Q: What does PBEsol on rescaled r2SCAN geometries give for one Br atom captured by the Ni monovacancy in nickel monoaluminide (Pm-3m, no. 221) (bromine with 8 Al and 6 Ni in its coordination shell) (remark: not checked against measurements; the small cell strains the interstitial, raising its energy)?
A: The vacancy trapping energy of interstitial bromine neglecting zero-point energy (positive when trapping is favorable) is 3.83 eV and the Br–vacancy binding energy (relative to interstitial Br, positive for attraction, with r2SCAN ZPE correction) is 3.85 eV.